Computed values

- UCrO4 in P21/c, (001) surface, 8.0 Å film: r²SCAN (remark: doubtful: it includes the strain energy of another functional's geometry) surface energy 1.18 J/m²
- MgCdS2 in P-4m2, (100) surface, 10.2 Å film: r²SCAN surface energy 0.57 J/m²
- GaSn2Sb (110) in I-42d, no. 122, thickness t = 9.0 Å: HSEsol (remark: doubtful: it includes the strain energy of another functional's geometry) surface energy 0.69 J/m²
- V2Pd3 (001) in Cmcm, no. 63, thickness t = 6.5 Å: MS-B86bl (remark: doubtful: it includes the strain energy of another functional's geometry) surface energy 1.53 J/m²
- double perovskite La2MnNiO6 (010) in P21/c, no. 14, thickness t = 10.8 Å: HSE06 surface energy 1.29 J/m²
- MgPd2Cu (110) in Fm-3m, no. 225, thickness t = 8.6 Å: HSE06 (remark: doubtful: it includes the strain energy of another functional's geometry) surface energy 1.30 J/m²
- InBiTe2 (11-20) in R3m, no. 160, thickness t = 8.8 Å: GGA-PBEsol surface energy 0.31 J/m²
- Cu2HfS2Se (001) in C2/m, no. 12, thickness t = 6.6 Å: GGA-PBEsol surface energy 0.45 J/m²